First-principles data

oxidation of the Si–Ge bond in SiGe (modeled as a SiH₂(OH)-GeH₃ cluster) by H₂O₂ together with F⁻ in aqueous solution, 3 additional explicit water molecules, 1 M preassociated etchant, stepwise oxidation / ωB97M-V/SMD//B3LYP-D4 (remark: this method missed its lab check; ωB97M-V's barriers for Ge and SiGe are far above those from measured etch rates) / gas-phase electronic energy component of the Gibbs free energy of activation at 25 °C: -67.9 kJ mol⁻¹ / continuum solvation contribution to ΔG‡ at 25 °C: 91.6 kJ mol⁻¹ / contribution of the zero-point energy change to the free energy of activation at 25 °C: -4.4 kJ mol⁻¹ / thermal enthalpy contribution to the Gibbs free energy of activation at 25 °C: 1.0 kJ mol⁻¹ / entropy correction (-TΔS) to the Gibbs activation energy at 25 °C: 47.9 kJ mol⁻¹
wet-etch step in which aqueous F⁻ breaks the Ge-N bond of GeF₃-NH₂ (a surface cluster model of surface-oxidized germanium nitride), 3 extra explicit H2O, [etchant] = 1 M, associative pathway / ωB97M-V/SMD//B3LYP-D4 (remark: this method missed its lab check) / gas-phase electronic energy component of the Gibbs free energy of activation at 25 °C: 42.9 kJ mol⁻¹ / continuum solvation contribution to ΔG‡ at 25 °C: 38.7 kJ mol⁻¹ / contribution of the zero-point energy change to the free energy of activation at 25 °C: -7.3 kJ mol⁻¹ / thermal enthalpy contribution to the Gibbs free energy of activation at 25 °C: 0.9 kJ mol⁻¹ / entropy correction (-TΔS) to the Gibbs activation energy at 25 °C: -3.0 kJ mol⁻¹
the aqueous cleavage of the Ga-N bond of GaCl2(H2O)-NHGa(OH)2(H2O) (a cluster model of GaN) by HF2⁻, 3 further explicit waters, etchant at 1 mol/L, a path on which the metal first binds the new group / ωB97M-V/SMD//B3LYP-D4 (remark: this method missed its lab check; the metal has fewer neighbors than in many solids, so may react far more easily than its film; the metal may hold too few waters; ωB97M-V's barriers on metals are below measured ones; forms with a further bridge, which can be much lower, were left out) / gas-phase electronic energy component of the Gibbs free energy of activation at 25 °C: 14.9 kJ mol⁻¹ / continuum solvation contribution to ΔG‡ at 25 °C: 51.9 kJ mol⁻¹ / contribution of the zero-point energy change to the free energy of activation at 25 °C: -9.6 kJ mol⁻¹ / thermal enthalpy contribution to the Gibbs free energy of activation at 25 °C: 3.1 kJ mol⁻¹ / entropy correction (-TΔS) to the Gibbs activation energy at 25 °C: -9.0 kJ mol⁻¹
aqueous cleavage of the Si-O bond of the silicon oxynitride cluster model Si(NH₂)(OH)₂-OSiH₃ by HF with H₃PO₄, 3 more waters included explicitly, 1 mol dm⁻³ etchant with its components already associated, proceeds associatively / ωB97M-V/SMD//B3LYP-D4 (remark: this method missed its lab check; probably overstates the barrier, as another protonated group would leave first) / gas-phase electronic energy component of the Gibbs free energy of activation at 25 °C: 82.6 kJ mol⁻¹ / continuum solvation contribution to ΔG‡ at 25 °C: -15.6 kJ mol⁻¹ / contribution of the zero-point energy change to the free energy of activation at 25 °C: -6.2 kJ mol⁻¹ / thermal enthalpy contribution to the Gibbs free energy of activation at 25 °C: -0.3 kJ mol⁻¹ / entropy correction (-TΔS) to the Gibbs activation energy at 25 °C: -1.2 kJ mol⁻¹
the aqueous cleavage of the Si-N bond of SiCl(OH)2-NHSiH3 (a cluster model of nitride with leftover Cl) by F⁻, 3 further explicit waters, etchant at 1 mol/L, associative path / ωB97M-V/SMD//B3LYP-D4 (remark: this method missed its lab check; ωB97M-V's Si-N barriers are far below those from measured etch rates) / gas-phase electronic energy component of the Gibbs free energy of activation at 25 °C: 102.1 kJ mol⁻¹ / continuum solvation contribution to ΔG‡ at 25 °C: -18.9 kJ mol⁻¹ / contribution of the zero-point energy change to the free energy of activation at 25 °C: -8.7 kJ mol⁻¹ / thermal enthalpy contribution to the Gibbs free energy of activation at 25 °C: -4.4 kJ mol⁻¹ / entropy correction (-TΔS) to the Gibbs activation energy at 25 °C: 8.6 kJ mol⁻¹
Ge–Si bond cleavage in GeH₂(SiH₃)-SiH₃ (a cluster model of SiGe) by HF₂⁻ in aqueous solution, direct mechanism with no adduct intermediate, 4 additional explicit waters, etchant concentration 1 mol/L / ωB97M-V/SMD//B3LYP-D4 (remark: this method missed its lab check; ωB97M-V's barriers for Ge and SiGe are far above those from measured etch rates) / gas-phase electronic energy component of the Gibbs free energy of activation at 25 °C: 68.8 kJ mol⁻¹ / continuum solvation contribution to ΔG‡ at 25 °C: 45.4 kJ mol⁻¹ / contribution of the zero-point energy change to the free energy of activation at 25 °C: -4.8 kJ mol⁻¹ / thermal enthalpy contribution to the Gibbs free energy of activation at 25 °C: 3.1 kJ mol⁻¹ / entropy correction (-TΔS) to the Gibbs activation energy at 25 °C: 42.9 kJ mol⁻¹
Ge–O bond cleavage in Ge(OGeH₃)(OH)₂-OGeH₃ (a cluster model of GeO₂) by OH⁻ in aqueous solution, 3 extra explicit H2O, [etchant] = 1 M, associative pathway / ωB97M-V/SMD//B3LYP-D4 (remark: this method missed its lab check) / gas-phase electronic energy component of the Gibbs free energy of activation at 25 °C: 62.4 kJ mol⁻¹ / continuum solvation contribution to ΔG‡ at 25 °C: -17.2 kJ mol⁻¹ / contribution of the zero-point energy change to the free energy of activation at 25 °C: -6.1 kJ mol⁻¹ / thermal enthalpy contribution to the Gibbs free energy of activation at 25 °C: -0.7 kJ mol⁻¹ / entropy correction (-TΔS) to the Gibbs activation energy at 25 °C: 0.0 kJ mol⁻¹
aqueous cleavage of the Al-O bond of [Al(OH)3-OSi(OH)3]⁻ (a cluster model of a silicate of Al) by HF with H3O⁺, pathway with the new ligand coordinating to the metal first, 3 additional explicit waters, preformed etchant complex at 1 mol/L / ωB97M-V/SMD//B3LYP-D4 (remark: this method missed its lab check; the metal has fewer neighbors than in many solids, so may react far more easily than its film; the metal may hold too few waters; ωB97M-V's barriers on metals are below measured ones; forms with a further bridge, which can be much lower, were left out) / gas-phase electronic energy component of the Gibbs free energy of activation at 25 °C: 92.1 kJ mol⁻¹ / continuum solvation contribution to ΔG‡ at 25 °C: -46.7 kJ mol⁻¹ / contribution of the zero-point energy change to the free energy of activation at 25 °C: -4.3 kJ mol⁻¹ / thermal enthalpy contribution to the Gibbs free energy of activation at 25 °C: -2.7 kJ mol⁻¹ / entropy correction (-TΔS) to the Gibbs activation energy at 25 °C: 3.6 kJ mol⁻¹
Si(OSiH₃)₂(OH)–OH + H2O (aqueous Si–O cleavage assisted by H₃PO₄, SiO₂ cluster model), 3 extra explicit H2O, [etchant] = 1 M, associative pathway / ωB97M-V/SMD//B3LYP-D4 (remark: this method missed its lab check) / gas-phase electronic energy component of the Gibbs free energy of activation at 25 °C: -16.8 kJ mol⁻¹ / continuum solvation contribution to ΔG‡ at 25 °C: 35.5 kJ mol⁻¹ / contribution of the zero-point energy change to the free energy of activation at 25 °C: 1.3 kJ mol⁻¹ / thermal enthalpy contribution to the Gibbs free energy of activation at 25 °C: -2.0 kJ mol⁻¹ / entropy correction (-TΔS) to the Gibbs activation energy at 25 °C: 62.6 kJ mol⁻¹
aqueous F⁻-assisted H₂O₂ oxidation of the Si-Si bond of SiF₃-SiH₃, a cluster model for silicon, 3 additional explicit water molecules, 1 M preassociated etchant, stepwise oxidation / ωB97M-V/SMD//B3LYP-D4 (remark: this method missed its lab check) / gas-phase electronic energy component of the Gibbs free energy of activation at 25 °C: 114.6 kJ mol⁻¹ / continuum solvation contribution to ΔG‡ at 25 °C: -59.2 kJ mol⁻¹ / contribution of the zero-point energy change to the free energy of activation at 25 °C: -3.7 kJ mol⁻¹ / thermal enthalpy contribution to the Gibbs free energy of activation at 25 °C: -7.1 kJ mol⁻¹ / entropy correction (-TΔS) to the Gibbs activation energy at 25 °C: 17.8 kJ mol⁻¹
the aqueous cleavage of the Si-O bond of Si(OSi(OH)3)F2-OSi(OH)3 (a cluster model of SiO2) by acid hydrolysis with H3O⁺, 3 further explicit waters, etchant at 1 mol/L, associative path / ωB97M-V/SMD//B3LYP-D4 (remark: this method missed its lab check; probably too high, as the hydronium must stay beside the bond) / gas-phase electronic energy component of the Gibbs free energy of activation at 25 °C: -18.8 kJ mol⁻¹ / continuum solvation contribution to ΔG‡ at 25 °C: 33.7 kJ mol⁻¹ / contribution of the zero-point energy change to the free energy of activation at 25 °C: 4.0 kJ mol⁻¹ / thermal enthalpy contribution to the Gibbs free energy of activation at 25 °C: -3.3 kJ mol⁻¹ / entropy correction (-TΔS) to the Gibbs activation energy at 25 °C: 62.4 kJ mol⁻¹
oxidation by aqueous H₂O₂ of the Si–H bond in SiGe modeled as a SiH(GeH₃)(OH)–H cluster, with 3 extra water molecules treated explicitly, 1 mol L⁻¹ etchant, oxidation via a multistep mechanism / ωB97M-V/SMD//B3LYP-D4 (remark: this method missed its lab check) / gas-phase electronic energy component of the Gibbs free energy of activation at 25 °C: 14.2 kJ mol⁻¹ / continuum solvation contribution to ΔG‡ at 25 °C: 52.4 kJ mol⁻¹ / contribution of the zero-point energy change to the free energy of activation at 25 °C: 3.6 kJ mol⁻¹ / thermal enthalpy contribution to the Gibbs free energy of activation at 25 °C: -5.7 kJ mol⁻¹ / entropy correction (-TΔS) to the Gibbs activation energy at 25 °C: 63.0 kJ mol⁻¹
aqueous reaction Si(NH₂)₂(OH)-NHSiH₃ + OH⁻ (Si–N scission, SiN_x cluster model), 6 extra explicit H2O, [etchant] = 1 M, associative pathway / ωB97M-V/SMD//B3LYP-D4 (remark: this method missed its lab check; ωB97M-V's Si-N barriers are far below those from measured etch rates) / gas-phase electronic energy component of the Gibbs free energy of activation at 25 °C: 88.6 kJ mol⁻¹ / continuum solvation contribution to ΔG‡ at 25 °C: -34.4 kJ mol⁻¹ / contribution of the zero-point energy change to the free energy of activation at 25 °C: -5.0 kJ mol⁻¹ / thermal enthalpy contribution to the Gibbs free energy of activation at 25 °C: -2.9 kJ mol⁻¹ / entropy correction (-TΔS) to the Gibbs activation energy at 25 °C: 7.3 kJ mol⁻¹
cleavage of the Si–Si bond in the Si cluster model Si(SiH₃)₂(OH)-SiH₃ by aqueous OH⁻, 6 extra explicit H2O, [etchant] = 1 M, associative pathway / ωB97M-V/SMD//B3LYP-D4 (remark: this method missed its lab check) / gas-phase electronic energy component of the Gibbs free energy of activation at 25 °C: 59.5 kJ mol⁻¹ / continuum solvation contribution to ΔG‡ at 25 °C: -5.9 kJ mol⁻¹ / contribution of the zero-point energy change to the free energy of activation at 25 °C: -11.7 kJ mol⁻¹ / thermal enthalpy contribution to the Gibbs free energy of activation at 25 °C: -2.4 kJ mol⁻¹ / entropy correction (-TΔS) to the Gibbs activation energy at 25 °C: 6.0 kJ mol⁻¹
breaking of the Zr-O bond in a cluster model of ZrO₂, Zr(OH)₃-OZr(OH)₃, on reaction with HF in the aqueous phase, +1 explicit H₂O, etchant 1 mol/L, metal coordinates the incoming group first / ωB97M-V/SMD//B3LYP-D4 (remark: this method missed its lab check; rough, as its top isn't a saddle; the metal has fewer neighbors than in many solids, so may react far more easily than its film; the metal may hold too few waters; ωB97M-V's barriers on metals are below measured ones; forms with a further bridge, which can be much lower, were left out) / gas-phase electronic energy component of the Gibbs free energy of activation at 25 °C: 43.3 kJ mol⁻¹ / continuum solvation contribution to ΔG‡ at 25 °C: 23.0 kJ mol⁻¹ / contribution of the zero-point energy change to the free energy of activation at 25 °C: -7.0 kJ mol⁻¹ / thermal enthalpy contribution to the Gibbs free energy of activation at 25 °C: -0.5 kJ mol⁻¹ / entropy correction (-TΔS) to the Gibbs activation energy at 25 °C: -2.3 kJ mol⁻¹
Si–O bond-breaking reaction in H₃PO₄-assisted aqueous hydrolysis of a low-k organosilicate, modeled by the Si(CH₃)(OH)₂-OH cluster, 3 extra explicit H2O, [etchant] = 1 M, associative pathway / ωB97M-V/SMD//B3LYP-D4 (remark: this method missed its lab check) / gas-phase electronic energy component of the Gibbs free energy of activation at 25 °C: 17.2 kJ mol⁻¹ / continuum solvation contribution to ΔG‡ at 25 °C: 0.4 kJ mol⁻¹ / contribution of the zero-point energy change to the free energy of activation at 25 °C: 7.6 kJ mol⁻¹ / thermal enthalpy contribution to the Gibbs free energy of activation at 25 °C: -4.4 kJ mol⁻¹ / entropy correction (-TΔS) to the Gibbs activation energy at 25 °C: 62.5 kJ mol⁻¹